Simulation summary

V_N defect in the interface region of a-Al₂O₃ on a-Si₃N₄, within a-Si₃N₄, 5.2 Å beyond interface 2, first shell of 3 Si
functional: TASK
remark: one site in one model; a metastable level in HSE06; not converged with the cell's size; the same calculation in HSE06 missed its lab check
transition level above valence band of amorphous Si3N4 (-2/-3): 1.84 eV

O_i near the SiO₂/Si₃N₄ interface, amorphous Si₃N₄ layer, 1.5 Å away from interface 2, bonded to 3 silicon atom(s) when the charge is +2 and 2 when it is -2
functional: HISS
remark: one site in one model; the defect moves or rebonds away from this site; its depth differs with its charge; the same calculation in HSE06 missed its lab check
transition level above valence band of amorphous Si3N4 (0/-2): 2.59 eV

Ga vacancy near the interface of Si₃N₄ on the polar faces of Al₀.₂₅Ga₀.₇₅N, interface 1 (Si₃N₄ against metal-polar (0001) Al₀.₂₅Ga₀.₇₅N), 3.2 Å into Al₀.₂₅Ga₀.₇₅N, bonded to 4 N
functional: HSE
remark: one site in one model; the defect moves or rebonds away from this site; this method missed its lab check
transition level above valence band of amorphous Si3N4 (+3/0): 0.20 eV
transition level below conduction band of amorphous Si3N4 (+3/0): 4.24 eV